| compound | space group | system | theory | result |
|---|---|---|---|---|
| massicot (PbO) | - | +4.5% shear strain between [001] and [100] | PBE+D3(BJ) | average nearest-neighbor distance 2.262 Å; minimum first-shell distance around Pb 2.262 Å; distance from lead to the furthest atom in its first coordination sphere 2.510 Å |
| Ge9Si7 | Pm, No. 6 | +2.4% biaxial strain in the (100) plane, other dimensions held | PBEsol | average nearest-neighbor distance 2.425 Å; minimum first-shell distance around Si 2.396 Å; distance from silicon to the furthest atom in its first coordination sphere 2.470 Å |
| MnSiN2 | Pna21 | +1% biaxial strain in the (010) plane, other dimensions held | r2SCAN | average nearest-neighbor distance 1.838 Å; minimum first-shell distance around N 1.743 Å; distance from nitrogen to the furthest atom in its first coordination sphere 1.758 Å |
| ThSb2 | P4/nmm, No. 129 | on the lattice of ThBi2 | r2SCAN | average nearest-neighbor distance 3.281 Å; d_avg (Sb site to first-shell neighbours) 3.328 Å |
| K2CuSbCl6 | Fm-3m | on the lattice of K2CuSbBr6 | r2SCAN | average nearest-neighbor distance 2.910 Å; mean distance d_avg of the 2 nearest atoms from the Cl site 2.704 Å |
| 3C-SiC | F-43m | +2.4% uniaxial strain along [001], other dimensions held | PBEsol | average nearest-neighbor distance 1.903 Å; minimum first-shell distance around Si 1.903 Å; distance from silicon to the furthest atom in its first coordination sphere 1.903 Å |
| Sr2BiTaO6 | Amm2, No. 38 | +2% biaxial strain in the (010) plane, other dimensions held | PBEsol | average nearest-neighbor distance 2.083 Å; minimum first-shell distance around Bi 2.197 Å; distance from bismuth to the furthest atom in its first coordination sphere 2.401 Å |
| Cd2AsBr | R3m | on the lattice of Cd2AsI | PBE+D3(BJ) | average nearest-neighbor distance 2.665 Å; mean distance d_avg of the 3 nearest atoms from the Br site 2.923 Å |
| CuH2AsO4 | Pna2_1, No. 33 | -1.5% uniaxial strain along [010], other dimensions held | PBE | average nearest-neighbor distance 1.375 Å; minimum first-shell distance around O 1.004 Å; distance from oxygen to the furthest atom in its first coordination sphere 1.713 Å |
| HfZrCSe | R3m | +2.4% biaxial strain in the (0001) plane, other dimensions held | PBEsol | average nearest-neighbor distance 2.447 Å; minimum first-shell distance around Se 2.805 Å; distance from selenium to the furthest atom in its first coordination sphere 2.843 Å |
| Bi2As2Se3TeS2 | - | nanosheet, on the lattice of Bi2Sb2Se3TeS2 | PBE | average nearest-neighbor distance 2.677 Å; vertical height h between the lowest and highest atoms 6.932 Å; mean distance d_avg of the 6 nearest atoms from the As site 2.809 Å |
| AsTaO4 | Cmmm, No. 65 | on the lattice of SbTaO4 | PBEsol | average nearest-neighbor distance 2.058 Å; mean distance d_avg of the 6 nearest atoms from the As site 2.225 Å |
| AlAs | F-43m, No. 216 | on the lattice of AlP | LDA | average nearest-neighbor distance 2.357 Å; mean distance d_avg of the 4 nearest atoms from the As site 2.357 Å |
| Ba2InBi | Amm2, No. 38 | +1.2% shear strain between [100] and [001] | PBE | average nearest-neighbor distance 3.428 Å; minimum first-shell distance around Bi 3.171 Å; distance from bismuth to the furthest atom in its first coordination sphere 3.179 Å |
| Hf3ZrSe8 | Amm2, No. 38 | -1.5% biaxial strain in the (001) plane, other dimensions held | PBEsol | average nearest-neighbor distance 2.629 Å; minimum first-shell distance around Se 2.623 Å; distance from selenium to the furthest atom in its first coordination sphere 3.336 Å |
| HfTi2Se6 | - | nanosheet, on the lattice of HfZr2Se6 | PBEsol | average nearest-neighbor distance 2.594 Å; vertical height h between the lowest and highest atoms 2.955 Å; mean distance d_avg of the 6 nearest atoms from the Ti site 2.585 Å |
| ScAlN2 | C2/m | -3% uniaxial strain along [001], other dimensions held | PBEsol | average nearest-neighbor distance 2.077 Å; minimum first-shell distance around N 2.053 Å; distance from nitrogen to the furthest atom in its first coordination sphere 2.186 Å |
| anatase-type SnO2 | I41/amd | on the lattice of ZrO2 | PBEsol | average nearest-neighbor distance 2.073 Å; mean distance d_avg of the 6 nearest atoms from the Sn site 2.089 Å |
| WMoS3Te | P3m1 | +2.25% shear strain between [1-100] and [0001] | PBE+D3(BJ) | average nearest-neighbor distance 2.460 Å; minimum first-shell distance around Mo 2.396 Å; distance from molybdenum to the furthest atom in its first coordination sphere 2.703 Å |
| SiSe2 | I-42d, No. 122 | on the lattice of SiS2 | PBE | average nearest-neighbor distance 2.279 Å; mean distance d_avg of the 2 nearest atoms from the Se site 2.279 Å |
| fluorite-type CoSi2 | Fm-3m | +2.4% biaxial strain in the (001) plane, other dimensions held | PBE | average nearest-neighbor distance 2.357 Å; minimum first-shell distance around Si 2.357 Å; distance from silicon to the furthest atom in its first coordination sphere 2.357 Å |
| MgI2O6 | P2_1, No. 4 | +4.5% shear strain between [010] and [001] | PBE | average nearest-neighbor distance 1.861 Å; minimum first-shell distance around Mg 2.041 Å; distance from magnesium to the furthest atom in its first coordination sphere 2.183 Å |
| GeSb2Se4 | - | nanosheet, -0.8% biaxial strain in its plane | rev-vdW-DF2 | average nearest-neighbor distance 2.777 Å; vertical height h between the lowest and highest atoms 10.61 Å; minimum first-shell distance around Se 2.630 Å; distance from selenium to the furthest atom in its first coordination sphere 2.992 Å |
| Pt2Au | P-3m1, No. 164 | on the lattice of Pt2Pd | PBE | average nearest-neighbor distance 2.775 Å; mean distance d_avg of the 12 nearest atoms from the Au site 2.806 Å |